First-principles data

[DD-r2SCAN] 4H-SiC [P6₃mc], defect pair of the C vacancy and a substitutional vanadium impurity at the Si site, hh configuration (C at an h site, Si at an h site), magnetic moment 2 μB in charge state +1 and 1 μB in charge state 0 (remark: the spin is unsure; such values missed their lab check): relaxation energy (charge +1, from the geometry of charge 0) = 0.50 eV, Huang Rhys factor (charge +1, from the geometry of charge 0) = 11, effective phonon energy (charge +1, along the +1/0 configuration coordinate) = 41 meV, relaxation energy (charge 0, from the geometry of charge +1) = 0.50 eV, Huang Rhys factor (charge 0, from the geometry of charge +1) = 10, effective phonon energy (charge 0, along the +1/0 configuration coordinate) = 42 meV
[DD-r2SCAN] HfZrO4 [Pc], F on O's site, on the O site with 1 Hf + 2 Zr neighbours at a mean 2.11 Å, net spin 0 μB at charge +1 and 1 μB at charge 0, in a metastable form at charge +1 (remark: from an extrapolated curve; such values missed their lab check): relaxation energy (charge 0, from the geometry of charge +1) = 0.87 eV, Huang Rhys factor (charge 0, from the geometry of charge +1) = 19
[HISS] beta-Si3N4 [P63/m], Ti on Si's site next to a vacancy of N, on the N site with 3 Si neighbours at a mean 1.73 Å, net spin 1 μB at charge 0 and 0 μB at charge -1 (remark: a lower electronic state was found; such values missed their lab check): relaxation energy (charge 0, from the geometry of charge -1) = 0.99 eV, Huang Rhys factor (charge 0, from the geometry of charge -1) = 22, effective phonon energy (charge 0, along the 0/-1 configuration coordinate) = 38 meV, relaxation energy (charge -1, from the geometry of charge 0) = 1.12 eV, Huang Rhys factor (charge -1, from the geometry of charge 0) = 21, effective phonon energy (charge -1, along the 0/-1 configuration coordinate) = 46 meV
[HSE] m-HfO₂, defect pair of the H interstitial and a substitutional W impurity at the Hf site, μ_tot(q = -1) = 2 μB, μ_tot(q = -2) = 1 μB, q = -2 in a metastable atomic configuration (remark: such values missed their lab check): relaxation energy (charge -1, from the geometry of charge -2) = 1.22 eV, Huang Rhys factor (charge -1, from the geometry of charge -2) = 40, effective phonon energy (charge -1, along the -1/-2 configuration coordinate) = 25 meV, effective phonon energy (charge -2, along the -1/-2 configuration coordinate) = 23 meV
[HSE] alpha-Al₂O₃, substitutional As impurity at the O site, μ_tot(q = +3) = 0 μB, μ_tot(q = +2) = 1 μB, q = +2 in a metastable atomic configuration (remark: it has rearranged away from the named sites; one charge is never the lowest (negative U); such values missed their lab check): relaxation energy (charge +3, from the geometry of charge +2) = 1.91 eV, Huang Rhys factor (charge +3, from the geometry of charge +2) = 49, effective phonon energy (charge +3, along the +3/+2 configuration coordinate) = 34 meV, relaxation energy (charge +2, from the geometry of charge +3) = 1.82 eV, Huang Rhys factor (charge +2, from the geometry of charge +3) = 52, effective phonon energy (charge +2, along the +3/+2 configuration coordinate) = 30 meV
[HSE] rutile TiO2 [P42/mnm], Re on Ti's site, net spin 2 μB at charge +1 and 3 μB at charge 0, in a metastable form at charge +1 (remark: depends on the cell's size; such values missed their lab check): relaxation energy (charge +1, from the geometry of charge 0) = 0.85 eV, Huang Rhys factor (charge +1, from the geometry of charge 0) = 21, effective phonon energy (charge +1, along the +1/0 configuration coordinate) = 32 meV, relaxation energy (charge 0, from the geometry of charge +1) = 0.81 eV, Huang Rhys factor (charge 0, from the geometry of charge +1) = 21, effective phonon energy (charge 0, along the +1/0 configuration coordinate) = 30 meV